According to r²SCAN, Ti3B4 (Immm) has a rms displacement along one axis at 298 K (Ti) of 0.048 Å and a rms displacement along one axis at 298 K (B) of 0.059 Å.
According to r²SCAN, double perovskite LiLa2OsO6 has a rms displacement along one axis at 298 K (Li) of 0.119 Å, a rms displacement along one axis at 298 K (La) of 0.079 Å, a rms displacement along one axis at 298 K (Os) of 0.061 Å and a rms displacement along one axis at 298 K (O) of 0.088 Å.
At the r²SCAN level, Ba4ZrN4 (P-1) shows a rms displacement along one axis at 298 K (Ba) of 0.112 Å, a rms displacement along one axis at 298 K (Zr) of 0.086 Å and a rms displacement along one axis at 298 K (N) of 0.131 Å.
At the r²SCAN level, FeV2Se4 (Cm) shows a rms displacement along one axis at 298 K (Fe) of 0.104 Å, a rms displacement along one axis at 298 K (V) of 0.085 Å and a rms displacement along one axis at 298 K (Se) of 0.083 Å.